First-principles data

Compound & Space group & Case & Functional & Result \\
\hline
orthorhombic NaLaTa$_2$O$_7$ & Ima2 & - & r²SCAN & net magnetization 0.00 μB per atom \\
trigonal Li$_2$Mg$_6$HfW$_3$O$_{18}$ & P3 & - & r2SCAN+U & E$_{form}$ -2.77 eV atom⁻¹ \\
Fe2Co3Si & P-3m1 & (10-12) surface & r²SCAN & workfunction 4.86 eV \\
orthorhombic Ca$_2$HfO$_4$ & Pbam & - & HSE06 & calculated E$_{gap}$ 5.47 eV \\
tetragonal Ni$_7$Si & P4/mmm & - & r²SCAN & spin polarization of the current (negative for minority spin) 36 %; minimum plasma frequency over all directions 2.64 eV; maximum directional plasma frequency ω$_p$,max 3.77 eV; bulk resistivity times mean free path, ρ$_{0λ}$ 12.9 10⁻¹⁶ Ω m²; product of bulk resistivity and mean free path along the most favourable axis 10.8 10⁻¹⁶ Ω m²; product of bulk resistivity and mean free path along the least favourable axis 21.4 10⁻¹⁶ Ω m² \\
triclinic Sr$_8$Ca$_8$Y$_7$BeRu$_8$O$_{48}$ & P1 & - & HSE06 & calculated E$_{gap}$ 0.39 eV \\
orthorhombic MgBe$_3$Po$_2$Te$_2$ & Pmm2 & - & r2SCAN+rVV10 & V/N 26.2 Å³/atom \\
rhombohedral KInTe$_2$ & R3m & - & r2SCAN+rVV10 & net magnetization 0.00 μB per atom \\